First-principles data

Nb₉TeSe₅ (Fmm2)
functional: r²SCAN+D3(BJ)
crystallographic density D_x: 7.592 g/cm^3
average nearest-neighbor distance ⟨d_NN⟩: 2.701 Å
lattice parameter a: 4.812 Å
b-axis lattice constant: 14.47 Å
unit-cell edge length c: 17.07 Å
Te–neighbour distance averaged over the 5 closest atoms: 2.880 Å

Pd₂Ni₂CuRh (I4mm)
functional: DFT (PBEsol)
crystallographic density D_x: 10.96 g/cm^3
average nearest-neighbor distance ⟨d_NN⟩: 2.570 Å
lattice parameter a: 3.754 Å
unit-cell edge length c: 21.36 Å
Ni–neighbour distance averaged over the 12 closest atoms: 2.606 Å
Cu–neighbour distance averaged over the 12 closest atoms: 2.617 Å

PdNiCo₈Fe₃ (Cm)
functional: DFT (PBEsol)
crystallographic density D_x: 9.378 g/cm^3
average nearest-neighbor distance ⟨d_NN⟩: 2.430 Å
lattice parameter a: 14.66 Å
b-axis lattice constant: 3.503 Å
unit-cell edge length c: 5.563 Å
β (conventional cell): 94.53 deg

Fe3Co2Ni5 (P2/m)
functional: DFT (PBEsol)
crystallographic density D_x: 9.041 g/cm^3
average nearest-neighbor distance ⟨d_NN⟩: 2.443 Å
lattice parameter a: 6.043 Å
b-axis lattice constant: 2.451 Å
unit-cell edge length c: 7.497 Å
β (conventional cell): 106.8 deg

AlLaS₃ (R3̄c)
functional: HSE06 hybrid DFT
crystallographic density D_x: 4.291 g/cm^3
average nearest-neighbor distance ⟨d_NN⟩: 2.483 Å
lattice parameter a: 6.746 Å
unit-cell edge length c: 15.44 Å
La–neighbour distance averaged over the 6 closest atoms: 3.048 Å
Al–neighbour distance averaged over the 6 closest atoms: 2.398 Å

SnCd₂S₄ (I4̄)
functional: HSE06 hybrid DFT
crystallographic density D_x: 4.274 g/cm^3
average nearest-neighbor distance ⟨d_NN⟩: 2.447 Å
lattice parameter a: 5.637 Å
unit-cell edge length c: 11.54 Å
S–neighbour distance averaged over the 3 closest atoms: 2.506 Å

ordered Ba₀.₅Sr₀.₅AuAs₀.₇₅P₀.₂₅ (C2)
functional: r2SCAN meta-GGA
crystallographic density D_x: 7.942 g/cm^3
average nearest-neighbor distance ⟨d_NN⟩: 2.805 Å
lattice parameter a: 6.325 Å
b-axis lattice constant: 15.61 Å
unit-cell edge length c: 6.326 Å
β (conventional cell): 90.50 deg

In₃Gd₂Yb (P3̄m1)
functional: DFT (PBEsol)
crystallographic density D_x: 8.830 g/cm^3
average nearest-neighbor distance ⟨d_NN⟩: 3.226 Å
lattice parameter a: 5.280 Å
unit-cell edge length c: 6.481 Å
Yb–neighbour distance averaged over the 8 closest atoms: 3.238 Å
Gd–neighbour distance averaged over the 8 closest atoms: 3.235 Å

GaPd₂Pt₂Fe₄Si₂Ge (I4mm)
functional: r2SCAN meta-GGA
crystallographic density D_x: 10.44 g/cm^3
average nearest-neighbor distance ⟨d_NN⟩: 2.415 Å
lattice parameter a: 5.067 Å
unit-cell edge length c: 12.70 Å
Ge–neighbour distance averaged over the 9 closest atoms: 2.543 Å
Ga–neighbour distance averaged over the 9 closest atoms: 2.534 Å

Zr3Pt3Al2Ga (Amm2)
functional: DFT (PBEsol)
crystallographic density D_x: 10.45 g/cm^3
average nearest-neighbor distance ⟨d_NN⟩: 2.663 Å
lattice parameter a: 3.597 Å
b-axis lattice constant: 12.21 Å
unit-cell edge length c: 7.109 Å
Ga–neighbour distance averaged over the 4 closest atoms: 2.647 Å

Sr2Ni3RuGe4 (C222)
functional: r2SCAN meta-GGA
crystallographic density D_x: 6.792 g/cm^3
average nearest-neighbor distance ⟨d_NN⟩: 2.534 Å
lattice parameter a: 5.831 Å
b-axis lattice constant: 10.66 Å
unit-cell edge length c: 5.846 Å
Ru–neighbour distance averaged over the 4 closest atoms: 2.413 Å

ordered Al₂Se₂.₅S₀.₅ (Cm)
functional: r²SCAN+D3(BJ)
crystallographic density D_x: 3.992 g/cm^3
average nearest-neighbor distance ⟨d_NN⟩: 2.375 Å
lattice parameter a: 19.38 Å
b-axis lattice constant: 3.751 Å
unit-cell edge length c: 6.120 Å
β (conventional cell): 90.74 deg

Hf₂VS₆ (P3̄1m)
functional: r²SCAN+rVV10
crystallographic density D_x: 5.307 g/cm^3
average nearest-neighbor distance ⟨d_NN⟩: 2.441 Å
lattice parameter a: 6.115 Å
unit-cell edge length c: 5.801 Å
S–neighbour distance averaged over the 3 closest atoms: 2.489 Å

ordered CsHgBrI₀.₅Cl₁.₅ (Pm)
functional: r2SCAN meta-GGA
crystallographic density D_x: 4.360 g/cm^3
average nearest-neighbor distance ⟨d_NN⟩: 2.739 Å
lattice parameter a: 7.902 Å
b-axis lattice constant: 6.449 Å
unit-cell edge length c: 8.275 Å
β (conventional cell): 106.8 deg

Sc₃LaN₂O₃ (Cm)
functional: HSE06 hybrid DFT
crystallographic density D_x: 4.570 g/cm^3
average nearest-neighbor distance ⟨d_NN⟩: 2.140 Å
lattice parameter a: 11.26 Å
b-axis lattice constant: 3.274 Å
unit-cell edge length c: 8.140 Å
β (conventional cell): 122.1 deg

Ag₅Pt₄ (I4/mmm)
functional: r2SCAN meta-GGA
crystallographic density D_x: 14.97 g/cm^3
average nearest-neighbor distance ⟨d_NN⟩: 2.786 Å
lattice parameter a: 8.577 Å
unit-cell edge length c: 3.981 Å
Pt–neighbour distance averaged over the 12 closest atoms: 2.828 Å

Al₃ScAs₄S₁₆ (I4̄)
functional: HSE06 hybrid DFT
crystallographic density D_x: 2.552 g/cm^3
average nearest-neighbor distance ⟨d_NN⟩: 2.196 Å
lattice parameter a: 8.257 Å
unit-cell edge length c: 17.91 Å
Sc–neighbour distance averaged over the 4 closest atoms: 2.460 Å
Al–neighbour distance averaged over the 4 closest atoms: 2.271 Å

TaNb3As4Se4 (C2)
functional: r2SCAN meta-GGA
crystallographic density D_x: 7.831 g/cm^3
average nearest-neighbor distance ⟨d_NN⟩: 2.640 Å
lattice parameter a: 6.270 Å
b-axis lattice constant: 12.29 Å
unit-cell edge length c: 6.270 Å
β (conventional cell): 109.3 deg

Rb₆TeSF₂ (Fm3̄m)
functional: HSE06 hybrid DFT
crystallographic density D_x: 3.636 g/cm^3
average nearest-neighbor distance ⟨d_NN⟩: 2.953 Å
lattice parameter a: 10.91 Å
Te–neighbour distance averaged over the 12 closest atoms: 3.857 Å
S–neighbour distance averaged over the 12 closest atoms: 3.857 Å

GaNiScLu (I4/mmm)
functional: r2SCAN meta-GGA
crystallographic density D_x: 7.894 g/cm^3
average nearest-neighbor distance ⟨d_NN⟩: 2.831 Å
lattice parameter a: 4.650 Å
unit-cell edge length c: 13.55 Å
Sc–neighbour distance averaged over the 14 closest atoms: 3.064 Å
Lu–neighbour distance averaged over the 14 closest atoms: 3.074 Å

ordered GaAlSTe₁.₅Se₀.₅ (P1)
functional: r2SCAN meta-GGA
crystallographic density D_x: 4.248 g/cm^3
average nearest-neighbor distance ⟨d_NN⟩: 2.363 Å
lattice parameter a: 6.910 Å
b-axis lattice constant: 6.961 Å
unit-cell edge length c: 7.036 Å
Se–neighbour distance averaged over the 3 closest atoms: 2.470 Å

Ni₂Ru₄Lu₅Y (I4/mmm)
functional: r2SCAN meta-GGA
crystallographic density D_x: 11.29 g/cm^3
average nearest-neighbor distance ⟨d_NN⟩: 2.845 Å
lattice parameter a: 4.720 Å
unit-cell edge length c: 19.62 Å
Y–neighbour distance averaged over the 8 closest atoms: 2.925 Å
Lu–neighbour distance averaged over the 8 closest atoms: 2.861 Å

VTl₂ClF₅ (I4mm)
functional: r2SCAN meta-GGA
crystallographic density D_x: 5.819 g/cm^3
average nearest-neighbor distance ⟨d_NN⟩: 2.177 Å
lattice parameter a: 6.340 Å
unit-cell edge length c: 8.379 Å
mean nearest-neighbour distance of F: 1.845 Å
mean nearest-neighbour distance of Cl: 2.352 Å

Hf3ZrO8 (P-42m)
functional: HSE06 hybrid DFT
crystallographic density D_x: 9.523 g/cm^3
average nearest-neighbor distance ⟨d_NN⟩: 2.070 Å
lattice parameter a: 5.098 Å
unit-cell edge length c: 5.064 Å
Zr–neighbour distance averaged over the 4 closest atoms: 2.055 Å
Hf–neighbour distance averaged over the 4 closest atoms: 2.139 Å